We ran r2SCAN+rVV10 on the reaction O-[C6H15Si]* + MoO2Cl2 → O-MoOCl2(O[C6H15Si])* at a full inhibitor layer of butyl(dimethylamino)dimethylsilane (bound by SiMe2(nBu)(NMe2) + H* → SiC6H15* + C2H7N; 2.1 per nm²) on amorphous SiO2 with 4.1 OH per nm² (1.45 nm² cell) (remark: not checked against measurements; one patch of a glass that a learned potential made; the slab has a lower form) and found that its transition-state energy (relative to the separated reactants) is 1.34 eV, its activation barrier (from the adsorbed state) is 1.88 eV and its reaction energy (from the separated reactants to the adsorbed products) is -0.48 eV.
When a single F atom adsorbed on a suspended h-BN monolayer is calculated with HSE06 (remark: such values missed their lab check), the transition level above valence band (0/-1) is 1.35 eV and the transition level relative to the vacuum level (0/-1) is -5.22 eV.
When MoCp(NO) adsorbed on Mo(110) is calculated with RPBE//rev-vdW-DF2 (remark: the same calculation in rev-vdW-DF2 missed its lab check), the formation energy (against Mo(s), CH4(g), NH3(g), H2O(g) and H2(g)) is 6.99 eV.
When LaRhIn [P-62m] (r2SCAN structure) is calculated with r2SCAN + SOC, the product ρλ of resistivity and mean free path (constant mean free path, along a) is 23.7 ×10⁻¹⁶ Ω m², the product ρλ of resistivity and mean free path (constant mean free path, along c) is 12.2 ×10⁻¹⁶ Ω m² and the product ρλ of resistivity and mean free path (constant mean free path, from the conductivity's mean over directions) is 18.1 ×10⁻¹⁶ Ω m².
We ran ωB97M-V//ωB97X-D3(BJ) on dissociative electron attachment to gas-phase WH2Cl3 yielding H⁻ and WHCl3 (remark: not checked against measurements; a structure keeps a stray imaginary mode) and found that its thermochemical threshold energy at 0 K is 1.36 eV.
We ran rev-vdW-DF2 on cyclo[CH2CH2CH2CH2CH2CH] adsorbed on Ir(211) and found that its shortest bond from adsorbate C to surface Ir is 2.10 Å, its shortest bond from adsorbate H to surface Ir is 1.80 Å, its C-H bond length within the adsorbate is 1.23 Å and its longest C-C bond length within the adsorbate is 1.54 Å.
We ran r2SCAN+rVV10 on N adsorbed on clean Cu(110), coverage 2.8 nm⁻² (surface area of 0.72 nm² per cell) (remark: from a provisional projection) and found that its mean ICOHP of the intact back bonds to Cu before the modification (surface Cu bonded to 1 N of the added atoms) is -0.84 eV and its mean ICOHP of the intact back bonds to Cu after the modification (surface Cu bonded to 1 N of the added atoms) is -0.70 eV.
We ran HSE06 on r2SCAN+rVV10 geometries on layered hexagonal (held flat) Al0.75Sc0.25N with B on 8.33% of the cation sites (clamped to the wurtzite phase's (0001) plane at -1% biaxial strain, one quasi-random Al32Sc12B4N48 cell) (remark: this method missed its lab check) and found that its computed band gap (counting any defect levels) is 3.08 eV.
When wurtzite-structure AlN with 16.7% of its cation sites occupied by La (ε = -2% (biaxial), (0001) film, Al40La8N48 SQS supercell, collective wurtzite-to-wurtzite inversion via the layered-hexagonal geometry) is calculated with r2SCAN+rVV10, the mean travel of the anions relative to the cations is 1.298 Å and the effective charge of an anion over its travel is -2.91 e.
When an O atom (bonded to 1 In and 2 Ga; 2.38 Å from the defect) at an O vacancy (charge 0; the missing O was bonded to 2 Ga and 1 Zn; nearest metals Ga at 1.1 Å, Zn at 2.1 Å, Ga at 2.8 Å, Ga at 3.0 Å and Ga at 3.2 Å) in a-InGaZnO4 is calculated with HSE06 on r2SCAN geometries (remark: such values missed their lab check; a learned potential made the glass), the quadrupole coupling C_Q of ¹⁷O is 5.52 MHz.
When Sb on Si's site next to interstitial N in diamond cubic Si [Fd-3m] (charge +1, Cs symmetry, local vibrational mode: the 2nd highest of 2) is calculated with r2SCAN, the share of the mode's kinetic energy (on the defect's N) is 0.73, the share of the mode's kinetic energy (on a Si 1.73 Å from the defect's N) is 0.17, the share of the mode's kinetic energy (on a Si 1.74 Å from the defect's N) is 0.09 and the angle of the motion from a ⟨100⟩ direction (for the defect's N) is 25 degrees.
When an O vacancy in amorphous Ga-Zn oxide (Ga:Zn = 5:1) (174-atom sample no. 7) is calculated with HSE06 (relaxed in HSE06) + transition-state theory with r2SCAN prefactors (remark: a learned potential made the glass; not checked against measurements), the log10 of the defect's diffusivity in cm²/s (at 100 °C, Fermi level at the conduction band minimum, with trapping at charge 0) is -29.9, the log10 of the defect's diffusivity in cm²/s (at 200 °C, Fermi level at the conduction band minimum, with trapping at charge 0) is -23.8, the log10 of the defect's diffusivity in cm²/s (at 300 °C, Fermi level at the conduction band minimum, with trapping at charge 0) is -19.8 and the log10 of the defect's diffusivity in cm²/s (at 400 °C, Fermi level at the conduction band minimum, with trapping at charge 0) is -17.0.
When the etch step (*N)2(*NH)GeF + HF(g) → (*N)2GeF2···*NH2 (HF adding across the Ge-N back bond (to *NH); Ge in place of the reacting Si atom) on β-phase Si3N4 (0001) surface functionalized with NH2 at 6.0 groups/nm² and NH at 6.0 groups/nm² (simulation cell of 1.50 nm²) is calculated with RPBE//r2SCAN+rVV10 (remark: r2SCAN+rVV10 missed its lab check on barriers; a higher saddle may lie on the way), the activation barrier (from the adsorbed state) is 1.33 eV, the transition-state energy (relative to the separated reactants) is 0.84 eV and the reverse barrier is 0.39 eV.
When CNH* → CN* + H* on Co/Si-terminated CoSi(100) is calculated with optB88-vdW//rev-vdW-DF2 (remark: not checked against measurements), the reaction energy (each species adsorbed separately) is 0.38 eV.
When the gas-phase reaction MoOI2 → MoOI + I is calculated with PBE0-D3(BJ) (remark: not checked against measurements), the reaction enthalpy at 298 K is 302.3 kJ/mol and the reaction entropy at 298 K and 1 bar is 130 J/(mol K).
When an adlayer of SiCl on the Si-terminated (111) surface of NiSi2 (in-plane cell area 1.15 nm²) is calculated with rev-vdW-DF2 (remark: the surface itself rearranges; at best metastable in rev-vdW-DF2), the work function (11.3 per nm²) is 5.60 eV and the mean Bader charge per adsorbate (11.3 per nm²) is 0.03 e.